DFT results

Q: What does HSE06 give for a complex of one oxygen vacancy and 2 additional hydrogen atoms near the boundary between an amorphous Al₂O₃ film and bixbyite-phase In₂O₃(001) (0.0 Å from interface 1, on the bixbyite In₂O₃ side) (remark: one site in one model; the passivant doesn't stay bonded at the defect; its depth differs with its charge; this method missed its lab check)?
A: The isotropic Al-27 hyperfine coupling of the atom with the most spin (charge state +3) is 266.8 MHz.

Task: estimate the HSE06 result for N vacancy near the amorphous Al₂O₃/amorphous Si₃N₄ interface (z = 0.2 Å into a-Si₃N₄ (z = 0 at interface 2), bonding neighbors: 2 Al, 2 Si) (remark: one site in one model; the defect moves or rebonds away from this site; this method missed its lab check).
Answer: isotropic Al-27 hyperfine coupling of the atom with the most spin (charge state +2) 316.6 MHz

Task: estimate the HSE06 result for an O vacancy near the Al₂O₃/4H-SiC(0001) interface (a-Al₂O₃/4H-SiC(0001) Si-face, interface 1, 4.8 Å into the a-Al₂O₃, site bonded to 4 Al) (remark: one site in one model; this method missed its lab check).
Answer: isotropic Al-27 hyperfine coupling of the atom with the most spin (charge state +1) 235.8 MHz

Q: What does HSE06 give for O vacancy near the amorphous Al₂O₃/amorphous In₃GaZn₂O₈ interface (3-coordinated site (all Al) in amorphous Al₂O₃, 3.2 Å away from interface 1) (remark: one site in one model; this method missed its lab check)?
A: The isotropic Al-27 hyperfine coupling of the atom with the most spin (charge state +1) is 523.1 MHz.

Q: What does HSE06 give for an O-vacancy defect close to the Al₂O₃-on-In₀.₅Ga₀.₅As(001) interface (In₀.₅Ga₀.₅As termination: As) (5.2 Å into the amorphous Al2O3 from interface 1, the upper As-terminated (001) face of In0.5Ga0.5As against Al2O3, at a site bonded to 3 Al) (remark: one site in one model; this method missed its lab check)?
A: The isotropic Al-27 hyperfine coupling of the atom with the most spin (charge state +1) is 380.4 MHz.

Q: What does HSE06 give for oxygen vacancy near the Al₂O₃/GaN(0001) interface (interface 2, GaN (000-1) (N face)/amorphous Al₂O₃, d = 1.7 Å into the Al₂O₃, site bonded to 3 Al atoms) (remark: one site in one model; this method missed its lab check)?
A: The isotropic Al-27 hyperfine coupling of the atom with the most spin (charge state +1) is 299.0 MHz.

Task: estimate the HSE06 result for a Si dangling bond (backed by two Ge and one Si) with Al in place of the Si near the interface of HfO2/SiO2 on Si0.75Ge0.25(001) strained to Si (0.6 Å into Si₀.₇₅Ge₀.₂₅ from interface 4, the lower-side (001) Si₀.₇₅Ge₀.₂₅–SiO₂ interface) (remark: one site in one model; this method missed its lab check).
Answer: isotropic Al-27 hyperfine coupling of the atom with the most spin (charge state -1) 518.7 MHz

Task: estimate the HSE06 result for an O vacancy with 2 Al in place of Zr and Hf beside it near the interface of orthorhombic Hf0.5Zr0.5O2(100) on amorphous SiO2 (0.7 Å beyond interface 1, inside orthorhombic Hf₀.₅Zr₀.₅O₂) (remark: one site in one model; this method missed its lab check).
Answer: isotropic Al-27 hyperfine coupling of the atom with the most spin (charge state -1) 851.5 MHz

Task: estimate the HSE06 result for an O vacancy near the interface of Al2O3 on Si(001) (3.8 Å into the amorphous Al2O3 from interface 2, the lower (001) face of Si against Al2O3, at a site bonded to 3 Al) (remark: one site in one model; this method missed its lab check).
Answer: isotropic Al-27 hyperfine coupling of the atom with the most spin (charge state +1) 715.5 MHz

Q: What does HSE06 give for O vacancy near the amorphous Al₂O₃/amorphous InGa₃Zn₂O₈ interface (4-coordinated site (all Al) in amorphous Al₂O₃, 4.2 Å away from interface 1) (remark: one site in one model; this method missed its lab check)?
A: The isotropic Al-27 hyperfine coupling of the atom with the most spin (charge state +1) is 452.4 MHz.

Q: What does HSE06 give for oxygen-vacancy–hydrogen complex near the interface of an amorphous Al₂O₃ film on amorphous InGaZn₄O₇ (0.7 Å into the a-Al₂O₃ from interface 1) (remark: one site in one model; the passivant doesn't stay bonded at the defect; its depth differs with its charge; this method missed its lab check)?
A: The isotropic Al-27 hyperfine coupling of the atom with the most spin (charge state +2) is 480.4 MHz.